LiMn₂P₃O₁₀ in P2₁/m / r²SCAN+U / mean local plus induced spin moment per Mn atom: 5 μB